First-principles data

the gas-phase dissociation Zn(SiCl3)Cl⁺ → Zn(SiCl3) + Cl⁺ by ωB97M-V//ωB97X-D3(BJ) (remark: not checked against measurements) => dissociation energy at 0 K 7.53 eV
Cl⁻ + MoFCl₃ dissociation channel of isolated MoFCl₄⁻ by ωB97M-V//ωB97X-D3(BJ) (remark: not checked against measurements) => dissociation energy at 0 K 2.58 eV